α-quartz SiO2, F_O, net charge +1 e; DFT-r2SCAN (remark: such values missed their lab check); initial-state O 1s binding-energy shift from the perfect crystal (mean over 3 atoms 2.6 Å from the defect's centre, the lower in value of 2 sorts there) 1.47 eV; initial-state O 1s binding-energy shift from the perfect crystal (mean over 3 atoms 2.6 Å from the defect's centre, the higher in value of 2 sorts there) 1.53 eV; initial-state O 1s binding-energy shift from the perfect crystal (one atom 3.4 Å from the defect's centre) 0.75 eV; initial-state O 1s binding-energy shift from the perfect crystal (mean over 2 atoms 3.5 Å from the defect's centre, the lower in value of 2 sorts there) 0.68 eV; initial-state O 1s binding-energy shift from the perfect crystal (mean over 2 atoms 3.5 Å from the defect's centre, the higher in value of 2 sorts there) 0.79 eV; initial-state O 1s binding-energy shift from the perfect crystal (one atom 3.6 Å from the defect's centre) 0.67 eV